{"compound": "Pnma Ni2Si(001) on Fm-3m CdF2(111)", "method": "r2SCAN+rVV10 with HSE06 band edges", "remark": "this method failed a lab check: a barrier's change between two metals on one substrate", "φBn [eV]": 0.338, "φBp [eV]": 4.89}